Sr2ZrPbO6 in Pm
functional: r2SCAN+rVV10
remark: doubtful
directional harmonic mean hole mass ⟨1/mh*⟩⁻¹: 2.086 m₀

CaCdHgF6 in Imm2, in the SrCaHgF6 lattice
functional: DFT-HSE06
theoretical VBM–CBM gap: 4.42 eV

SrCaAl4O8 in Pm
functional: rigid-ion Morse (force field)
average volume per atom: 10.7 Å³/atom

CaTi2Ga4 in I4/mmm
functional: DFT-PBEsol
arithmetic mean of the Voigt and Reuss shear moduli: 54.13 GPa
Hill Young's modulus EH: 135.2 GPa
C11: 150.8 GPa
C12: 70.02 GPa
C13: 65.74 GPa
C33: 111.7 GPa

lead metatantalate (PbTa2O6) in P4/mmm
functional: DFT-PBEsol
relative permittivity εr (electronic contribution, averaged over directions): 6.068
directionally averaged long-wavelength refractive index: 2.463
double refraction (ne − no): -0.072

YSc2InN4 in Pmmm, +2.25% biaxial strain in the (010) plane
functional: DFT-r2SCAN
strain energy per atom: 13.61 meV atom⁻¹
mean in-plane stress (negative in compression): 7.550 GPa

Ag2HgSiS4 in Pmn21
functional: DFT-PBEsol
average volume per atom: 21.6 Å³/atom

D03 Fe3Ga
functional: DFT (LDA)
magnetic moment per atom: 1.38 μB per atom

Ba2SrRuO6 in R-3
functional: DFT-r2SCAN
remark: not the ground state; without LO-TO splitting
highest phonon wavenumber at q = 0 (without LO–TO splitting): 738 cm-1

ScAu2Cd in Fm-3m
functional: PET-OMat-S (machine-learned potential)
enthalpy of formation: -0.61 eV per atom

Cd2Zn3S2Te3 in R3m, +0.8% biaxial strain in the (0001) plane
functional: DFT-PBEsol
remark: without LO-TO splitting
highest phonon wavenumber at q = 0 (without LO–TO splitting): 309 cm-1

ordered Ti2In0.5Al0.5 in P-6m2
functional: DFT-PBEsol
remark: without LO-TO splitting
highest phonon wavenumber at q = 0 (without LO–TO splitting): 326 cm-1

ScAlF6 in Fm-3m
functional: DFT-HSE06
a-axis lattice constant: 7.635 Å
ρ_calc: 2.775 g cm⁻³
mean distance to the closest neighbouring atom: 1.831 Å

Hf4Cr in I4/m
functional: DFT-HSE06
lowest q = 0 optical phonon frequency ν_opt (minus sign if imaginary): 53.26 cm-1

KPbSeI in R3m
functional: DFT-PBEsol
ε(0): 14.0

Cs3BS3 in P6_3/m
functional: r2SCAN+D3(BJ)
me*: 0.70 m₀

WP2 in Cmc21, -1% biaxial strain in the (100) plane
functional: MACE-MPA-0 (machine-learned potential)
strain energy per atom: 3.777 meV atom⁻¹
mean in-plane stress (negative in compression): -4.227 GPa

CuAgZnIn in F-43m
functional: HSE12
incompressibility: 89 GPa

monoclinic V6C5 in C2/m
functional: DFT-PBEsol
theoretical VBM–CBM gap: 0.00 eV
experimental value: V6C5 (phase not stated): band gap = 0 eV (metallic, no gap)

In3Al2P4Sb in R3m
functional: WC
enthalpy of formation: -0.23 eV per atom

AgTl3P2Se2 in P-4m2
functional: DFT-HSE06
remark: doubtful: the run may have ended in a false, metastable or unconverged electronic or spin state
theoretical smallest direct gap: 0.152 eV

Cs2Rb2NaLi3S4 in Fmm2
functional: PET-OMat-S (machine-learned potential)
arithmetic mean of the Voigt and Reuss shear moduli: 12.24 GPa
Hill Young's modulus EH: 30.48 GPa
ν (Hill average): 0.245
vL (polycrystal): 3.396 km s⁻¹
isotropic aggregate VS: 1.973 km s⁻¹
Debye temperature ΘD from the average sound velocity: 217.8 K

LaPdNiZn in R3m
functional: SevenNet-l3i5 (machine-learned potential)
arithmetic mean of the Voigt and Reuss shear moduli: 29.32 GPa
Hill Young's modulus EH: 79.97 GPa
C11: 143.5 GPa
C12: 80.70 GPa
C13: 74.73 GPa
C33: 135.1 GPa

MgRhPdGa in F-43m
functional: PET-OMAD-S (machine-learned potential)
average volume per atom: 14.1 Å³/atom